Computed values

formula  symmetry  system  method  remark  result  measured
Ca₂AlO₄ (calcium aluminum oxide)  I4/mmm  (211) surface plane  DFT-r2SCAN  -  surface energy σ 1.1 J m⁻²  -
Ca₄Ge₄O₂₀Ti₃Zr  P1̄  -  DFT-r2SCAN  -  magnetic moment 0.0 μB per atom  -
Sc3PbS  Cmcm  -  DFT-PBEsol  -  electron-phonon resistivity at room temperature along the direction of highest conductivity 37.53 μΩ cm; ratio of the largest to the smallest principal resistivity 3.23; electron-phonon resistivity at 77 K in the Ziman approximation 12.16 μΩ cm; temperature coefficient of resistivity (TCR) due to electron-phonon scattering at room temperature 0.358 % per K; Drude scattering time τ at room temperature 9.4 fs; ħω_p (PBEsol) 2.78 eV  -
Hg₂CdTe₃ (mercury cadmium telluride)  Cc  temperature: 300  DFT-PBEsol  without scattering by electrons  lattice thermal conductivity along the most conductive direction at room temperature from the Boltzmann transport equation with PBEsol 1.24 W m-1 K-1; average κL at room temperature without isotope scattering (PBEsol, phonon BTE) 1.18 W m-1 K-1; phonon thermal conductivity in the a direction at room temperature from the BTE with PBEsol force constants 1.19 W m-1 K-1; lattice thermal conductivity along the b axis at room temperature from the Boltzmann transport equation with PBEsol 1.14 W m-1 K-1; c-axis lattice thermal conductivity at room temperature (BTE, PBEsol) 1.19 W m-1 K-1  -
LuInO3  P63cm  -  PBE0  -  theoretical Eg (direct) 4.32 eV; crystal density 8.27 g/cm^3; energy relative to competing phases 24 meV per atom  density = 8.3 g/cm³
BaO₆SnSrZr  F4̄3m  carriers: electrons  HSE06 with spin-orbit coupling where it matters, at 300 K  -  electron density-of-states effective mass (HSE06) 0.42 m_e  -
InSb₂Se₃  P3̄m1  -  DFT-HSE06  -  theoretical Eg (direct) 0.25 eV; theoretical Eg^SOC 0.09 eV  -
MgZn4Se5  I-4  temperature: 300  Boltzmann equation in r²SCAN+rVV10  -  BTE-calculated mean phonon thermal conductivity κph at room temperature using the r²SCAN functional 13.50 W m-1 K-1; κ_lat along the lowest-conductivity axis (T = 300 K, BTE, r²SCAN) 13.11 W m-1 K-1; highest-to-lowest directional ratio of lattice thermal conductivity κl at room temperature obtained by solving the BTE with r2SCAN force constants 1.04; mean ratio of phonon line width to phonon frequency at room temperature (DFT-BTE, r2SCAN) 0.95 %; off-diagonal share of the lattice thermal conductivity at room temperature from r2SCAN Boltzmann transport 1.16 %  -
F₂O₄V₃  Pmn2₁  -  r²SCAN+U  -  V/N 11 Å³/atom  -
Sr₂La₂O₅ (strontium lanthanum oxide)  Cmce  -  r²SCAN+rVV10  -  shear modulus G 49 GPa; Young's modulus 129 GPa  -
Ba2MnS3  Pnma  -  DFT-r2SCAN  -  magnetic moment 0.0 μB per atom  -
SrBi2O6  P-31m  -  DFT-HSE06  -  theoretical band gap 2.8 eV  optical gap = 1.93 eV (diffuse reflectance)
Sc2TiO5  Pnma  -  DFT-HSE06  -  theoretical Eg (direct) 4.94 eV; crystal density 4.08 g/cm^3; energy relative to competing phases 46 meV per atom  -
intermetallic PtCd  P4/mmm  -  DFT-r2SCAN  -  magnetic moment 0.0 μB per atom  -
In₅Bi₂Te (indium bismuth telluride)  I4/mcm  -  r²SCAN+rVV10, with independent particles  -  film k at 193 nm 1.92; n_film(193 nm) 0.46  -
double perovskite YNMO  -  -  r²SCAN+U  -  crystal density 5.93 g/cm^3; energy relative to competing phases -33 meV per atom  -